Computed values

Calculations on the Ti4CoAl3 (010) surface (Cm, No. 8) (4.5 Å slab) with LDA yield a mean density of states in a window of roughly ±0.2 eV centred on EF of 1.421 states/eV per atom, a near-EF spin polarization of -0.91 % and a highest spin moment of any atom of 0.847 μB.